Calculated properties

Q: What does r2SCAN+U give for triclinic Ti₁₁Ca₁₂H₂O₃₃ (P1, no. 1)?
A: The calculated density is 3.77 g cm⁻³ and the formation energy with respect to competing phases is 36 meV per atom.

Task: estimate the r²SCAN result for monoclinic CuLaS₂ (P2₁/c, no. 14).
Answer: formation energy -1.69 eV/atom

Q: What does r²SCAN give for trigonal PtPdCo (P3m1, no. 156) (remark: the magnetic order is undecided)?
A: The total magnetic moment per atom is 0.00 μB/atom.

Q: What does r²SCAN give for the (101̄2) surface plane of hexagonal ordered Ta₀.₅Nb₀.₅C (P6₃/mmc, no. 194)?
A: The work function Φ is 4.17 eV.